Formula; Space group; Theory; Remark; Result
MoTa2VC3; No. 160; GGA-PBEsol; -; intrinsic resistivity at 300 K 54.9 μΩ-cm
Tl4AsBi3; No. 215; GGA-PBEsol; -; computed VBM–CBM gap 0.00 eV
MgCd2ZnO4; No. 160; HSE; -; computed VBM–CBM gap 1.49 eV
CaPdGa6; P4/mmm; MS-PBEl; doubtful: the cell isn't fully relaxed; V/N 18.9 Å3/atom